Simulation summary

Calculations on SiS2-type beryllium dichloride ((100) in-plane biaxial strain of -2%) with DFT (LDA) yield a mh* (harmonic average over directions) of 2.996 m_e. With DFT-PBE, we obtain for TaMoCo2 (Cmmm) (remark: without LO-TO splitting) a highest optical phonon frequency at Γ of 253 cm-1. With DFT-PBE, we obtain for stumpflite (PtSb) an ab-plane ρ × λ of 10.16 10⁻¹⁶ Ω m² and a ρ0 × λ (∥ c) of 11.53 10⁻¹⁶ Ω m². Calculations on ordered Ge0.5Sn0.5O2 (No. 65) with DFT-PBEsol (remark: without LO-TO splitting) yield a highest optical phonon frequency at Γ of 773 cm-1. With DFT-PBE, we obtain for InAlO3 (No. 155) ((10-10) in-plane biaxial strain of -2.4%) an atomic volume of 11 Å^3/atom. With r2SCAN+rVV10, we obtain for MoSeTe (No. 186) (remark: without LO-TO splitting) a highest optical phonon frequency at Γ of 325 cm-1. Calculations on IrPt7 (No. 65) ((001) in-plane biaxial strain of -1.5%) with WC yield a density of states N(E) averaged over approximately EF ± 0.2 eV of 1.605 states/eV per atom. Calculations on Rb4MgNi3F12 (No. 65) with PBE+U yield a ΔHf of -2.9 eV per atom. Calculations on ordered Sn0.5Ge0.5 (No. 25) (-2% strain applied along the [010] axis) with DFT-PBE yield an atomic volume of 30 Å^3/atom. With B3LYP, we obtain for Cs2AuCuO2 (No. 12) a calculated Eg^dir of 2.701 eV. Calculations on Ga3Al3N5As (No. 8) (ε_biax = +2% in the (010) plane, all other strains zero) with PET-OMat-S (machine-learned potential) yield an energy relative to the unstrained structure of 10.25 meV/atom and an average in-plane stress (σxx + σyy)/2 (tensile > 0) of 6.218 GPa. With DFT-PBEsol, we obtain for CdZnSe2 (P3m1) a c13 of 38.65 GPa, a c33 of 105.8 GPa, a c44 of 16.82 GPa, a Hill-averaged Poisson ratio of 0.344, a vL (polycrystal) of 3.870 km/s and a polycrystalline shear wave velocity of 1.887 km/s. With DFT-PBEsol, we obtain for ordered Zr0.5Ti0.5N (No. 12) (ordered R-3m structure) a density of states N(E) averaged over approximately EF ± 0.4 eV of 0.379 states/eV per atom and an energy relative to the C2/m ordering of -2.792 meV/atom. Calculations on ZrNb2TiSi4 (No. 25) with DFT-r2SCAN (remark: doubtful: it includes the strain energy of another functional's geometry) yield a ΔHf of -0.4 eV per atom. With DFT-PBEsol, we obtain for TaNbCN (No. 160) ((0001) in-plane biaxial strain of +1%) a calculated bandgap energy of 0.0 eV. With DFT-PBE, we obtain for IrCu5 (No. 166) (under 3 GPa) an atomic volume of 13 Å^3/atom.